crystal, space group, case, functional, remark, result
Co2AgAl2, C2/m, -, PBEsol+DMFT, -, calculated VBM–CBM gap 0.00 eV
SrCu3O4, #65, -, DFT (r2SCAN), -, frequency of the lowest Γ-point optical mode (negative values denote imaginary frequencies) 123.1 cm-1
ordered Mg0.5Hg0.5Se, #31, -, DFT (r2SCAN), -, calculated VBM–CBM gap 1.07 eV
ZrGa2Al, #123, -, DFT (r2SCAN), -, ρλ product along [001] 9.714 10⁻¹⁶ Ω m²
HfZrN2O, #107, at a pressure of 9 GPa, DFT (r2SCAN), -, lattice parameter a 3.920 angstrom; cell length c 10.85 angstrom; mass per unit volume 6.250 g/cc; mean NN distance 1.995 angstrom; min. O–1NN distance 1.917 angstrom; longest O bond length in the first coordination shell 1.934 angstrom
LuSi, #63, -, LAK, -, density of electronic states g(E) within roughly 0.2 eV on either side of the Fermi level 0.395 states/eV per atom
La2Au3Ag, #25, -, optB86b-vdW, doubtful: it includes the strain energy of another functional's geometry, E_f -0.71 eV atom⁻¹
MgZn5S3Se3, #156, +1.2% equibiaxial strain in (0001), DFT (r2SCAN), -, atomic volume 22.0 Å³ per atom
ordered Ga0.2Al0.8P0.4As0.6, #44, -, DFT (PBEsol), doubtful, effective mass of electrons 0.37 m_0
V2Ru, #164, -, PET-OMat-S (machine-learned potential), -, frequency of the lowest Γ-point optical mode (negative values denote imaginary frequencies) 191.3 cm-1
Mg2Y2Ag3Au, #107, -, PET-OMAD-S (machine-learned potential), -, atomic volume 20.3 Å³ per atom
Sc7AlN8, I4/mmm, -, DFT (PBEsol), -, bulk modulus 214 GPa
ordered Hf0.5Zr0.5TaN2, #25, -, DFT (r2SCAN), -, ρ(300 K) 27.9 μΩ-cm
ordered Mg0.5Cd0.5S, #115, -2.4% equibiaxial strain in (001), DFT (PBEsol), -, strain energy 4.422 meV/atom; mean biaxial stress (tension positive) -1.258 GPa
FeTaF6, #225, -1% [001] uniaxial strain, TM, -, net magnetization 0.38 μB/atom
MoFeIr2, I-4m2, -, hybrid DFT (HSE06), -, atomic volume 13.3 Å³ per atom
PdSe2, #14, -1% equibiaxial strain in (001), r2SCAN+rVV10, -, strain energy 1.015 meV/atom; mean biaxial stress (tension positive) -0.722 GPa
Cu3Au-type NbIr3, -, "uniaxially strained by +3% along [110], zero transverse strain", DFT (PBEsol), without LO-TO splitting, highest-frequency Γ mode without LO–TO splitting 171 cm-1
PtS2Cl6, #2, at a pressure of 8 GPa, r2SCAN+D3(BJ), -, atomic volume 19.8 Å³ per atom
Ti2Pt, #139, -, DFT (LDA), -, atomic volume 15.1 Å³ per atom
Cu7Si, #225, +0.5% [110] uniaxial strain, PET-OMAD-S (machine-learned potential), -, strain energy 0.109 meV/atom; uniaxial stress σ (positive in tension) 0.614 GPa
ZnN2F2, #12, -, r2SCAN+D3(BJ), -, effective mass of electrons 0.78 m_0
InB2P2Sb, P3m1, -, HISS, doubtful, calculated VBM–CBM gap 0.63 eV
MgHg4STe4, I-4m2, "+1.5% biaxial strain in the (001) plane, other dimensions held", hybrid DFT (HSE06), -, calculated VBM–CBM gap 0.45 eV
GeSSe, P-3m1, -, hybrid DFT (HSE06), -, calculated lowest direct bandgap 1.293 eV
Nb8Mn, I4/mmm, -, hybrid DFT (HSE06), -, calculated VBM–CBM gap 0.00 eV
LiScPb2O6, #146, -, DFT (r2SCAN), -, atomic volume 12.6 Å³ per atom
Y2CBr2, #166, -, rVV10, -, E_f -1.53 eV atom⁻¹
VIr2Zn, #123, -, hybrid DFT (HSE06), doubtful: it includes the strain energy of another functional's geometry, E_f -0.50 eV atom⁻¹
Pd2Ag2Al, #139, shear strain of +4.5% between the [100] and [001] directions, DFT (r2SCAN), -, mean NN distance 2.660 angstrom; min. Pd–1NN distance 2.547 angstrom; longest Pd bond length in the first coordination shell 3.077 angstrom
Hf2FeCu, #225, -, hybrid DFT (HSE06), -, stiffness matrix element C44 34.06 GPa; highest spin magnetic moment among all atomic sites 2.103 Bohr magnetons; Poisson's ratio νH in the Hill approximation 0.362; longitudinal sound velocity vl (polycrystalline) 3.819 km s⁻¹; polycrystalline transverse sound velocity 1.776 km s⁻¹; Debye temperature ΘD from the average sound velocity 232.6 K
MnGe4, #229, -, PET-OMat-S (machine-learned potential), -, E_f 0.15 eV atom⁻¹